Computed values

formula, space group, system, method, result
Ta2MoC2, P4mm, -, r2SCAN, density ρ 13.09 g/cm³; energy relative to competing phases 107 meV atom⁻¹; cohesive energy Ec 7.81 eV per atom; density of states at the Fermi level 0.29 per eV per atom
YAg2ScO4, P-3m1, -, r2SCAN, density ρ 5.67 g/cm³; energy relative to competing phases 41 meV atom⁻¹; cohesive energy Ec 5.61 eV per atom
BaAs2O6, Fd-3m, -, r2SCAN, density ρ 5.91 g/cm³; energy relative to competing phases 83 meV atom⁻¹; cohesive energy Ec 4.56 eV per atom
Cu2FeSc2O6, P2/m, -, r2SCAN+U, density ρ 4.67 g/cm³; energy relative to competing phases 47 meV atom⁻¹
CaBr2F8, P4/mcc, -, r2SCAN+rVV10, density ρ 3.19 g/cm³; energy relative to competing phases 7 meV atom⁻¹; cohesive energy Ec 2.98 eV per atom
Sc3NbN4, R-3m, -, r2SCAN, density ρ 5.34 g/cm³; energy relative to competing phases -1 meV atom⁻¹; cohesive energy Ec 6.74 eV per atom; density of states at the Fermi level 0.06 per eV per atom
BiRuO5, C2/c, -, r2SCAN+rVV10, density ρ 7.16 g/cm³; energy relative to competing phases 154 meV atom⁻¹; cohesive energy Ec 4.28 eV per atom; density of states at the Fermi level 0.36 per eV per atom
MgCoPdO3, P2/m, no spin, r2SCAN+U, density ρ 6.60 g/cm³; density of states at the Fermi level 0.077 per eV per atom
LuAl3O6, Pnma, -, r2SCAN, density ρ 6.17 g/cm³; energy relative to competing phases 51 meV atom⁻¹; cohesive energy Ec 6.64 eV per atom
NaAgXeO2, P21/c, -, r2SCAN, density ρ 4.11 g/cm³; cohesive energy Ec 2.51 eV per atom
Cu3In, P63/mmc, no spin, r2SCAN, density ρ 9.17 g/cm³; cohesive energy Ec 3.53 eV per atom; density of states at the Fermi level 0.311 per eV per atom
Li2CrVO4, I-4m2, -, r2SCAN+U, density ρ 4.35 g/cm³
Cr2O3(PO4), P1, -, r2SCAN+U, density ρ 3.01 g/cm³; energy relative to competing phases 22 meV atom⁻¹
SnMoO5, C2/m, -, r2SCAN+rVV10, density ρ 5.44 g/cm³; energy relative to competing phases 87 meV atom⁻¹; cohesive energy Ec 5.33 eV per atom
ZnNiZrO5, P212121, -, r2SCAN+U, density ρ 5.84 g/cm³; energy relative to competing phases 87 meV atom⁻¹
Na6Li6Hf4Ti3S18, P-1, -, r2SCAN, density ρ 3.80 g/cm³; energy relative to competing phases 95 meV atom⁻¹; cohesive energy Ec 4.53 eV per atom; density of states at the Fermi level 0.25 per eV per atom
Ti2MnFeRuCu, P4/nmm, -, r2SCAN, density ρ 7.52 g/cm³; energy relative to competing phases 70 meV atom⁻¹; cohesive energy Ec 4.90 eV per atom; density of states at the Fermi level 0.56 per eV per atom
Cu2HgSe2, P21/c, -, r2SCAN+rVV10, density ρ 7.77 g/cm³; energy relative to competing phases 31 meV atom⁻¹; cohesive energy Ec 3.03 eV per atom
Ti6VTc3O20, I41md, -, r2SCAN+U, density ρ 4.97 g/cm³; energy relative to competing phases 12 meV atom⁻¹
SrAg5Bi3, P1, -, r2SCAN, density ρ 8.86 g/cm³; energy relative to competing phases 36 meV atom⁻¹; cohesive energy Ec 2.76 eV per atom; density of states at the Fermi level 0.20 per eV per atom
CaBi2SnO8, P2, -, r2SCAN, density ρ 7.36 g/cm³; energy relative to competing phases 64 meV atom⁻¹; cohesive energy Ec 4.26 eV per atom
IrBeAl, I4mm, -, r2SCAN, density ρ 10.59 g/cm³; energy relative to competing phases 135 meV atom⁻¹; cohesive energy Ec 5.54 eV per atom; density of states at the Fermi level 0.36 per eV per atom
ZnCrF4, P-1, -, r2SCAN+U, density ρ 4.36 g/cm³; energy relative to competing phases 36 meV atom⁻¹
Mg2Al2O5, P2/m, -, r2SCAN, density ρ 3.59 g/cm³; energy relative to competing phases 31 meV atom⁻¹; cohesive energy Ec 5.92 eV per atom